Simulation summary

HSE06 run on As2Se3 [C2/m], B on As's site, on the 4i site with 6 Se neighbours at a mean 2.69 Å, with the pure elements as reservoirs (remark: not checked against measurements) finished: formation energy with the Fermi level at midgap = 0.32 eV, most stable charge state with the Fermi level at midgap = 0.00 e, energy of formation for net charge 0 with the electron chemical potential at the VBM = 0.32 eV, energy of formation for net charge -2 with the electron chemical potential at the VBM = 1.98 eV
HSE06 run on 3C-SiC [#216], gadolinium-for-silicon substitution, using elemental reference phases for the atomic chemical potentials (remark: the guest's 4f shell is frozen; not checked against measurements) finished: formation energy with the Fermi level at midgap = 4.97 eV, most stable charge state with the Fermi level at midgap = -1 e, energy of formation for net charge +1 with the electron chemical potential at the VBM = 4.72 eV, energy of formation for net charge 0 with the electron chemical potential at the VBM = 5.08 eV, energy of formation for net charge -1 with the electron chemical potential at the VBM = 6.09 eV